We ran PBEsol on hexagonal Rb3Sb (P63/mmc) (-1.5% uniaxial strain along [1-100]) and found that its energy relative to the unstrained structure is 0.549 meV per atom and its axial stress under uniaxial loading (tensile positive) is -0.243 GPa.
We ran revPBE on MgZn2O3 (I-4m2) (+2.4% biaxial strain in the (001) plane, other dimensions held) and found that its energy relative to the unstrained structure is 10.53 meV per atom and its half-trace of the in-plane stress tensor (compression negative) is 5.453 GPa.
We ran PET-OMat-S (machine-learned potential) on RhCo (P-6m2) (-2% biaxial strain in the (0001) plane) and found that its energy relative to the unstrained structure is 10.43 meV per atom and its half-trace of the in-plane stress tensor (compression negative) is -6.231 GPa.
When Hf3NbO8 (P-4m2) (+1.6% biaxial strain in the (110) plane) is calculated with PET-MAD-S 1.6 (machine-learned potential), the energy relative to the unstrained structure is 6.997 meV per atom and the half-trace of the in-plane stress tensor (compression negative) is 6.268 GPa.
When zincblende mercury(II) selenide (F-43m) (+1.2% biaxial strain in the (111) plane) is calculated with PBEsol, the energy relative to the unstrained structure is 1.878 meV per atom and the half-trace of the in-plane stress tensor (compression negative) is 0.991 GPa.
We ran PET-MAD-S 1.6 (machine-learned potential) on ordered SrHf0.5Ti0.5O3 (Amm2) (+1.2% shear strain between [001] and [100]) and found that its energy relative to the unstrained structure is 0.489 meV per atom and its stress in shear is 0.985 GPa.
We ran PBE on B3Al2Sb5 (I-4m2) (-0.5% biaxial strain in the (001) plane) and found that its energy relative to the unstrained structure is 0.481 meV per atom and its half-trace of the in-plane stress tensor (compression negative) is -0.669 GPa.
When rutile (titanium(IV) oxide) (-1.2% biaxial strain in the (001) plane) is calculated with PBEsol, the energy relative to the unstrained structure is 3.883 meV per atom and the half-trace of the in-plane stress tensor (compression negative) is -4.619 GPa.
When trigonal tellurium (-2% biaxial strain in the (0001) plane) is calculated with r²SCAN+D4, the energy relative to the unstrained structure is 2.395 meV per atom and the half-trace of the in-plane stress tensor (compression negative) is -0.534 GPa.
We ran MACE-MPA-0 (machine-learned potential) on beta-zirconium monosilicide (-2.25% biaxial strain in the (010) plane, other dimensions held) and found that its energy relative to the unstrained structure is 24.76 meV per atom and its half-trace of the in-plane stress tensor (compression negative) is -10.80 GPa.
We ran PBEsol on In3Ga2Al2As7 (R3m) (-1% biaxial strain in the (0001) plane) and found that its energy relative to the unstrained structure is 2.206 meV per atom and its half-trace of the in-plane stress tensor (compression negative) is -1.384 GPa.
When Hf3ZrO8 (P-4m2) (-0.8% biaxial strain in the (100) plane) is calculated with PBEsol, the energy relative to the unstrained structure is 1.440 meV per atom and the half-trace of the in-plane stress tensor (compression negative) is -2.526 GPa.
We ran MACE-MPA-0 (machine-learned potential) on GeSc2Te4 (I-4m2) (+2.4% biaxial strain in the (001) plane, other dimensions held) and found that its energy relative to the unstrained structure is 11.72 meV per atom and its half-trace of the in-plane stress tensor (compression negative) is 2.485 GPa.
We ran GFN1-xTB (tight binding) on B2NP (R3m) (+2% biaxial strain in the (0001) plane) and found that its energy relative to the unstrained structure is 10.09 meV per atom and its half-trace of the in-plane stress tensor (compression negative) is 8.899 GPa.
When a nanosheet of GeSb2Te4 (GST-124) (+4% uniaxial strain along a shortest lattice vector, other dimensions held) is calculated with PBE, the energy relative to the unstrained structure is 8.592 meV per atom and the uniaxial stress (tension positive) is 3.126 N/m.
We ran PBEsol on LuPdIn (P-62m) (+2% biaxial strain in the (0001) plane, other dimensions held) (remark: doubtful) and found that its energy relative to the unstrained structure is 11.84 meV per atom.